{"formula": "PbSn3O4", "sg": "Pmm2", "xc": "MACE-MPA-0+D3(BJ) (machine-learned potential)", "volume [Å³/atom]": 18.5}
{"formula": "Hf₂ZrS₃Se₃", "sg": "No. 8", "xc": "PBE+D3(BJ)", "volume [Å³/atom]": 23.0}
{"formula": "RuIr₅(010) surface", "sg": "No. 12", "case": "thickness t = 16.2 Å", "xc": "LDA", "surface energy [J/m2]": 3.60}
{"formula": "Cd2ZnS3", "sg": "P3m1", "case": "(11-20) surface, 6.1 Å film", "xc": "GGA-PBEsol", "electron affinity [eV]": 4.10}
{"formula": "Zr3Cd", "case": "(111) film, about 8 Å thick, with Tl for the outermost Cd", "xc": "GGA-PBEsol", "work function [eV]": 4.06}
{"formula": "PbBr₂", "sg": "No. 62", "case": "freestanding sheet, N = 2 layers", "xc": "rev-vdW-DF2", "electron affinity [eV]": 4.49}
{"formula": "Fe₂Co₃Ni₃", "sg": "No. 115", "xc": "LDA", "density of states within about 0.4 eV of the Fermi level [states/eV per atom]": 1.049, "spin polarisation near the Fermi level [%]": -28.87, "largest spin moment on one atom [μB]": 2.589}
{"formula": "Sc₂Ge₂S₅", "sg": "No. 164", "case": "freestanding sheet, N = 2 layers", "xc": "vdW-DF-cx", "ionization energy [eV]": 5.93}